1. tetragonal La5Al4Br4 (#140): r2SCAN+rVV10 mean Bader basin volume (La) 24.8 Å³, mean Bader basin volume (Al) 24.9 Å³, mean Bader basin volume (Br) 30.5 Å³
2. monoclinic VO(SeO4) (#15): r2SCAN shifted to the HSE06 gap refractive index at 589 nm (along b) 1.94, refractive index at 589 nm (perpendicular to the bc plane) 1.95, refractive index at 589 nm (along c) 2.50